Task: estimate the LAK on r2SCAN geometries result for GaSb (space group F-43m) doped with 5.5×10²⁰ cm⁻³ C occupying 3.12% of the Ga sublattice (ordered neutral dopants, r2SCAN+rVV10 lattice parameters of the pristine host, spin-orbit coupling neglected) (remark: not checked against measurements; one dopant per cell can't show mixed charge states).
Answer: free-carrier-to-dopant ratio n_free/N_dop (carriers in host bands) 0.00

Q: What does HSE06 on r2SCAN geometries give for interstitial C at the 90° Shockley partial in carbon in Fd-3m (Burgers vector 1/6⟨112⟩, line along ⟨110⟩, glide plane (111), core structure: glide set, with the double-period reconstruction, one defect per 10.1 Å of line) (remark: the same calculation in r2SCAN missed its lab check in Si)?
A: The defect–dislocation binding energy at E_F = E_V + 0.01 eV, positive for attraction is 7.54 eV and the defect–dislocation binding energy at E_F = E_V + 4.81 eV, positive for attraction is 8.49 eV.

Task: estimate the hybrid DFT (HSE06) result for the Nb_Hf-Mg_Hf associate in baddeleyite-type hafnium dioxide (ground-state configuration in each charge state) (remark: the pair may not be bound; the supercell may bias an open shell's anisotropy; its two charges lie on unlike sites or axes; not checked against measurements).
Answer: thermodynamic transition level ε(-2/-3) relative to the valence band maximum at a hydrostatic volumetric strain of -1.5% 5.123 eV, thermodynamic transition level ε(-2/-3) relative to the valence band maximum at a hydrostatic volumetric strain of +1.5% 4.952 eV, defect level E(-2/-3) − E_v, (001) biaxial strain of -2% 5.248 eV, defect level E(-2/-3) − E_v, (001) biaxial strain of +2% 4.832 eV, (-2/-3) charge transition level above the VBM at -1% strain under uniaxial stress along [100] 5.095 eV and (-2/-3) charge transition level above the VBM at +1% strain under uniaxial stress along [100] 4.964 eV

Q: What does LAK on r2SCAN geometries give for a metal with a share of the trapped electrons at an O vacancy holding one H (charge -1; with two electrons trapped on metals) in InGaZnO4 in a low-density amorphous state at 5.24 g/cm³ (remark: such values missed their lab check, which had only other elements; a learned potential made the glass; some sites may ionize in a larger cell; some sites include a lasting rearrangement of the glass; most sites are probably less stable than at charge +1)?
A: The average absolute ¹¹⁵In quadrupole coupling constant C_Q over 28 sites occupied by In is 299 MHz, the unsigned quadrupolar coupling C_Q of the ¹¹⁵In nucleus, lowest value among 28 sites where the species is In is 138 MHz, the max. absolute ¹¹⁵In QCC (C_Q, 28 In sites) is 537 MHz, the 1σ scatter of absolute ¹¹⁵In C_Q values over 28 sites occupied by In is 94 MHz and the ¹¹⁵In C_Q magnitude (mean of the 12 sites with 4 O neighbors) is 320 MHz.

Task: estimate the harmonic transition-state theory on RPBE//rev-vdW-DF2 result for the reaction Ir(MeCp)(cod)* + O* → Ir(cyclo[C(CH2)CHCHCHCH])(cod)* + OH* on Ir(111) precovered with 7.4 O per nm² (1.61 nm² cell, cod: 1,5-cyclooctadiene) (remark: includes a transfer of charge that depends on the cell, and is probably overstated; the barrier may be too high, as the path starts above the reactants' lowest state; may be too fast, as any rise to the separated fragments isn't counted).
Answer: log10 of the forward rate constant in s⁻¹ at 200 °C, per site at unit coverages 4.6, log10 of the forward rate constant in s⁻¹ at 300 °C, per site at unit coverages 6.0 and log10 of the forward rate constant in s⁻¹ at 400 °C, per site at unit coverages 7.0

Task: estimate the LAK on r2SCAN geometries result for an O atom (bonded to 2 In and 1 Ga; 2.44 Å from the defect) at an O vacancy holding one H (charge -1; as H on metal; the missing O was bonded to 4 In; nearest metals In at 2.1 Å, In at 2.1 Å, In at 2.5 Å, In at 2.6 Å and In at 2.8 Å) in amorphous oxide with a metal composition of In:Ga:Zn = 3:1:1 (remark: such values missed their lab check; a learned potential made the glass; it may ionize in a larger cell; metals trap two of the electrons, and in HSE06 such forms are almost never as stable as charge +1).
Answer: ¹⁷O NMR quadrupolar coupling parameter C_Q 4.59 MHz

Q: What does RPBE at r2SCAN's lattice give for the V_As-C_As associate in zinc blende aluminium arsenide in F-43m (charge 0, Cs symmetry, local vibrational mode: the 2nd highest of 11 found about its light atoms) (remark: the defect has a further local mode, which wasn't calculated)?
A: The ω_harm (64-site cell, 1 k-point) is 610 cm-1.

Task: estimate the PBE0-D3(BJ)//ωB97X-D3(BJ) result for the pre-abstraction complex for TiF4 + GeH3 → TiF3 + GeH3F (gas phase) (spin-1/2 state) (remark: not checked against measurements).
Answer: enthalpy change from the free reactants at 298 K -7.0 kJ mol⁻¹

Q: What does HSE06 on r2SCAN geometries give for an O atom (bonded to 2 Ga and 1 Zn; 3.01 Å from the defect) at interstitial H (charge -1; as H on metal; nearest metals Zn at 1.6 Å, Ga at 1.7 Å, Ga at 3.1 Å, Zn at 3.2 Å and Zn at 3.4 Å) in amorphous Ga-Zn oxide (Ga:Zn = 1:5) (remark: such values missed their lab check; a learned potential made the glass; usually not the lowest form at this charge)?
A: The ¹⁷O NMR quadrupolar coupling parameter C_Q is 5.94 MHz.

Q: What does HSE06 ΔSCF on r2SCAN geometries give for V_S in zinc blende ZnS (charge 0, atom: Zn with 3 S at 2.39 to 2.45 Å and 2 Zn at 2.89 Å, 1.8 Å from the defect) (remark: such values missed their lab check, which had only other elements)?
A: The Zn 2p core-level shift (CLS) referenced to the ideal bulk crystal is 0.05 eV.

Task: estimate the hybrid DFT (HSE06) result for the Zn_Sn-Ta_Sn associate in rutile tin(IV) oxide in P42/mnm (charge 0, spin 1/2, about Cs symmetry, nucleus: Sn with 6 O at 2.01 to 2.14 Å, 2.14 Å from the atom with the most spin) (remark: the isotropic part lacks core polarization).
Answer: isotropic component of the tin-119 hyperfine tensor 141 MHz and axial component b of the tin-119 hyperfine tensor (A∥ = A_iso + 2b) 5.50 MHz

Q: What does hybrid DFT (HSE06) give for an O vacancy with 2 neighboring O replaced by 2 N, near the a-HfO2/a-In2O3 interface (1.3 Å deep in a-In2O3, measured from interface 1) (remark: one site in one model; one charge is only metastable; the defect moves or rebonds away from this site; a nearby site is lower; a lower state of another sort isn't counted; an unsure charge correction; this method missed its lab check)?
A: The Fermi level above the amorphous In2O3 VBM at which charge states +5 and +4 have equal formation energy is 3.85 eV.

Q: What does rev-vdW-DF2 give for RuCl2 adsorbed on the Al/Ru termination of RuAl(110)?
A: The net QTAIM charge on the adsorbate is -1.04 e, the ΔWF on adsorption, 1.01 nm² per adsorbate is 0.05 eV and the largest harmonic frequency of the adsorbed species is 317 cm-1.

Q: What does r2SCAN+rVV10//rev-vdW-DF2 give for solid Mg4(OiPr)4(Me)4 (molecular crystal, space group P2/c, 2 formula units per primitive cell) (remark: the same calculation in rev-vdW-DF2 missed its lab check on differences between like compounds; melting and decomposition are ignored)?
A: The log10 of the vapor pressure in Pa at 25 °C is -6.5, the log10 of the vapor pressure in Pa at 125 °C is -0.3, the log10 of the vapor pressure in Pa at 175 °C is 1.7, the log10 of the vapor pressure in Pa at 225 °C is 3.4 and the sublimation temperature T_sub at a vapour pressure of 1 mmHg is 459 K.

Q: What does HSE06-D3(BJ)//r2SCAN+rVV10 give for the reaction O-Ti(NMe2)3* + H2O → O-Ti(NMe2)2(OH)* + HNMe2 (co-reactant's ligand exchange; following O-H* + Ti(NMe2)4 → O-Ti(NMe2)3* + HNMe2; the grafted Ti is bonded to two O of the surface) on monoclinic ZrO2(-111) hydroxylated to 4.5 bridging OH/nm² (cell area 1.33 nm²)?
A: The computed band gap of the thin slab before the reaction step (surface states included) is 4.07 eV, the top of the slab's occupied states referenced to vacuum before the step is -5.57 eV, the E_LUMO − E_vac of the slab before reaction is -1.49 eV, the computed electronic gap of the thin slab model with its surface states in the TS structure is 4.02 eV, the computed E_gap (thin slab, incl. surface states, after reaction, any gas product removed) is 4.81 eV and the highest occupied orbital energy E_HOMO of the reacted slab (vacuum level at zero, any gaseous product desorbed) is -6.50 eV.

Q: What does HISS give for oxygen vacancy (V_O) close to the interface between amorphous HfO2 and amorphous SiO2 (model 2) (5.3 Å into the amorphous SiO2 from interface 1, total charge 0, reaction: Si-Si + H2 → Si-H + H-Si) (remark: one path at one site in one model; not checked against measurements)?
A: The energy barrier from the initial state to the transition state is 1.98 eV, the reverse barrier is 3.26 eV and the reaction energy, ΔE is -1.28 eV.

Task: estimate the LAK on r2SCAN geometries result for an O atom (bonded to 2 Ga and 1 Zn at 1.85 to 1.90 Å) in a-GaZnO (Ga:Zn = 1:2) (sample 4, generated by quenching, no defect introduced) (remark: such values missed their lab check; a learned potential made the glass).
Answer: ¹⁷O NMR quadrupolar coupling parameter C_Q 5.40 MHz

Q: What does ωB97M-V/SMD//B3LYP-D4 give for breaking of the SiH(OH)-SiH2 Si-Si bond of the cyclic cluster SiH(OH)(SiH2)5 by OH⁻ in water (amorphous silicon modelled as a ring cluster) (3 additional explicit H₂O, etchant at 1 mol L⁻¹, associative reaction path) (remark: this method missed its lab check)?
A: The Gibbs free energy barrier at 25 °C (largest rise from the reactants or any preceding minimum) is 54.0 kJ mol⁻¹, the log10 of the reaction rate per bond in 1/s from the Eyring equation at 25 °C with 1 M etchant is 3.3 and the log k_2 (Eyring, per bond, k_2 in M⁻¹ s⁻¹, 25 °C, infinite dilution) is 6.1.

Q: What does PBEsol on HSE06 geometries give for an O vacancy with added S (charge +2; 5.6 Å into the amorphous Al2O3 from the interface; nearest its centre are S at 0.0 Å, O at 1.6 Å and Al at 2.3 Å) in a stack of amorphous Al2O3 on amorphous InGaZnO4 (remark: atoms' shifts narrowly missed their lab check; one small model of the interface; includes a wider rearrangement of the stack)?
A: The initial-state ΔBE(O 1s) due to the defect (single atom, 2nd highest ΔBE of 3 site types 3.3 Å from defect center) is 0.71 eV, the defect-induced O 1s core-level binding energy shift (initial-state approximation, single atom at 3.3 Å from the defect centre, highest-valued of 3 groups there) is 1.02 eV and the defect-induced Al 2p core-level binding-energy shift without final-state effects, for an individual atom 3.3 Å from the defect centre is 0.48 eV.

Task: estimate the hybrid DFT (HSE06) result for Li_Mg in MgZnSe2 in P-4m2 (chemically ordered alloy) (remark: not checked against measurements).
Answer: highest stable charge q 1 e and minimum stable charge state -1 e

Q: What does DFT (r2SCAN) give for oxygen interstitial close to the amorphous SiO2/amorphous InGaZnO4 interface (in a-InGaZnO4, 4.7 Å from interface 1, bonded to 1 In, 1 O and 1 Zn for q = +2, to 1 Ga, 1 In and 1 Zn for q = -2) (remark: one site in one model; shallow levels aren't counted; its depth differs with its charge)?
A: The stable charge state at the a-InGaZnO4 VBM is 2 e and the stable charge state with the Fermi level at the conduction band minimum of a-InGaZnO4 is -2 e.

Q: What does r2SCAN+rVV10 give for (Ga, P)-codoped t-Hf0.5Zr0.5O2 (P42/nmc) with dopants on 6.25% and 6.25% of cation sites, respectively (fully relaxed, single Hf14Zr14Ga2P2O64 SQS) (remark: not checked against measurements; the tetragonal cell is distorted, and is tetragonal only on average)?
A: The K_VRH is 201 GPa and the Hill-averaged shear modulus is 54 GPa.

Task: estimate the binary-encounter-Bethe (BEB) theory on G0W0 levels//ωB97X-D3(BJ) result for gaseous IrOBr (name: bromooxoiridium) (remark: not checked against measurements).
Answer: electron-impact ionisation rate coefficient for Maxwellian electrons at kT = 2 eV 3.4e-16 m³/s, electron-impact ionisation rate coefficient for Maxwellian electrons at kT = 3 eV 2.7e-15 m³/s, electron-impact ionisation rate coefficient for Maxwellian electrons at kT = 5 eV 1.7e-14 m³/s and electron-impact ionisation rate coefficient for Maxwellian electrons at kT = 10 eV 8.4e-14 m³/s

Task: estimate the optB88-vdW//rev-vdW-DF2 result for chd* → cyclo[CH2CHCHCHCHCH]* + H* on the (110) facet of Mo precovered with 1.7 C6H6 per square nanometre (1.75 nm² cell, chd: 1,3-cyclohexadiene) (remark: the same calculation in rev-vdW-DF2 missed its lab check on clean surfaces' barriers).
Answer: transition-state energy relative to the adsorbed reactant 0.19 eV